formula & system & method & remark & result \\
\hline
amorphous Ga2O3 & O atom (bonded to 3 Ga; 3.01 Å from the defect) at interstitial H (charge -1; as a hydroxyl; nearest metals Ga at 2.4 Å, Ga at 2.7 Å, Ga at 2.8 Å, Ga at 2.9 Å and Ga at 3.1 Å) & r²SCAN & such values missed their lab check; a learned potential made the glass; metals trap two of the electrons, and in HSE06 such forms are almost never as stable as charge +1 & C_Q (e²qQ/h) of ¹⁷O 5.78 MHz; EFG tensor asymmetry 0.39 \\
amorphous InGaZnO4 & Zn atom (bonded to 4 O; 3.40 Å from the defect) at an O vacancy holding two H (charge +2; as one H on metal and a hydroxyl; the missing O was bonded to 2 Ga and 1 Zn; nearest metals Ga at 1.8 Å, Ga at 1.9 Å, Zn at 2.5 Å, Zn at 3.9 Å and Ga at 3.9 Å) & r²SCAN & such values missed their lab check; a learned potential made the glass & ⁶⁷Zn quadrupole coupling C_Q (eQV_zz/h) 22.7 MHz; EFG tensor asymmetry 0.16 \\
non-crystalline In–Ga–Zn oxide with [In]:[Ga]:[Zn] = 3:1:1 & O atom (bonded to 3 In and 1 Zn; 3.47 Å from the defect) at interstitial H (charge -1; as a hydroxyl; nearest metals In at 2.7 Å, In at 2.8 Å, In at 2.9 Å, In at 3.0 Å and Zn at 3.1 Å) & r²SCAN & such values missed their lab check; a learned potential made the glass; metals trap two of the electrons, and in HSE06 such forms are almost never as stable as charge +1; includes a lasting rearrangement of the glass & C_Q (e²qQ/h) of ¹⁷O 1.73 MHz; EFG tensor asymmetry 0.83 \\
interstitial hydrogen in amorphous indium gallium zinc oxide (In:Ga:Zn = 4:1:1) & H in a hydroxyl, charge state q = -1, hydroxyl O attached to Zn at 1.92 Å and to In at 2.26 Å, next O 1.97 Å from this H & r²SCAN & a learned potential made the glass; this method's wavenumbers just missed their lab check & ν_O-H (harmonic) 3570 cm⁻¹; d(O–H) 0.974 Å; Bader net charge on hydrogen 0.60 e \\
twin boundary on (21-33) in hcp Re & - & PBEsol & not checked against measurements & ideal work of separation 6.23 J m-2 \\
monoclinic P21/c ZrO2 with 3.12% cation-site Sr doping and 1.56% of O sites vacant for charge compensation & Zr31SrO63 SQS supercell, one configuration, matched to the polar phase's (001) plane at -1% biaxial strain, own lowest-energy orientation & LDA & not checked against measurements & mean strain-clamped static permittivity, electronic plus ionic 19.0; out-of-plane static permittivity at fixed strain, long axis along the film normal and twofold axis in plane 16.0; orientationally averaged ε_∞ 5.26; smallest principal static relative permittivity, strain-clamped 15.8; intermediate principal static dielectric constant at constant strain 20.0; ε_max^S (static, largest principal value) 21.0 \\
an adlayer of atomic I on W(110) & 1.14 nm² cell & r2SCAN+rVV10//rev-vdW-DF2 & - & E_form per adsorbate (mean, 0.9 nm⁻², I2(g) reference) -2.81 eV; E_form per adsorbate (mean, 1.8 nm⁻², I2(g) reference) -2.80 eV; E_form per adsorbate (mean, 2.6 nm⁻², I2(g) reference) -2.78 eV; E_form per adsorbate (mean, 3.5 nm⁻², I2(g) reference) -2.81 eV; E_form per adsorbate (mean, 4.4 nm⁻², I2(g) reference) -2.72 eV; E_form per adsorbate (mean, 5.3 nm⁻², I2(g) reference) -2.65 eV \\
O2 adsorbed on Ru(0001) precovered with 2.5 acac per nm² & 1.59 nm² cell, acac: acetylacetonate & rev-vdW-DF2 & an adsorbed state may be short-lived & nearest-neighbour O_ads–Ru_surf distance 2.00 Å; d_O–O of the adsorbed species 1.49 Å \\
(111)-oriented bixbyite In2O3 with 10.1 oxygen atoms per nm² of its clean surface exchanged for fluorine at 2 F per O & A = 1.78 nm² per surface cell & r2SCAN+rVV10 & a rebuilt layer, which a real surface needn't reach & number of severed backbonds in the slab cell 1 \\
CH3C(N)NC(CH)O/Cu(111) adsorption system & - & optB88-vdW//rev-vdW-DF2 & the same calculation in rev-vdW-DF2 missed its lab check & formation energy referenced to gas-phase CH4, H2O, NH3 and H2 6.83 eV \\
NH3 on a free-standing MoS2 monolayer & not dissociated, surface concentration 0.72E14 cm-2 & RPBE-D3//r2SCAN+rVV10 & not checked against measurements & adsorption energy E_ads (negative = exothermic) -0.15 eV \\
a-Si3N4 with 4.3 NH2/nm² and 4.3 NH/nm² & reaction [CHO2]* + HfCl4 → Cl* + [CHO2]HfCl3 at a full inhibitor layer of HCOOH (bound by HCOOH + NH2* → CHO2* + NH3; 4.3 per nm²), less one molecule per cell,, supercell area 1.16 nm², p_gas = 10 Pa & transition-state theory on ωB97M-V//r2SCAN+rVV10 & not checked against measurements; an unconfirmed saddle; its edge-sharing tetrahedra may be unusually reactive; one patch of a glass that a learned potential made; the slab has a lower form; with estimated vibrations & Arrhenius parameter E_a for the rate constant from the adsorbed state at 250 °C 1.29 eV; log10 of the surface reaction rate constant relative to the adsorbed state, k in s⁻¹, T = 250 °C 0.7; common logarithm of the rate coefficient for the reverse process (per second) at 250 °C 7.2; log10 of the reactive sticking coefficient at 250 °C -2.0 \\